fluorinated monoclinic ZrO2(001) with 7.5 × 10¹⁴ bridging F atoms/cm², surface Zr atom (bonded to 4 O and 2 F, and to Cl of the adsorbate; 0.9 Å below the adsorbate-free surface's top heavy atom) beside reacted SiMe3Cl (split into C3H9Si (on O) and Cl (on Zr)), adsorption density 0.93 nm⁻²
functional: r2SCAN ΔSCF on r2SCAN+rVV10 geometries
remark: its lab check passed, but had no case like this; other products may be lower; less sure for a transition metal in a compound
zirconium 3d5/2 core-electron binding energy shift (ΔCEBE) from the same level in the substrate: 0.45 eV
Zr 3d5/2 XPS shift due to initial-state effects, measured from the substrate's own peak: 0.33 eV
final-state contribution to the Zr 3d5/2 core-level shift relative to the substrate peak: 0.12 eV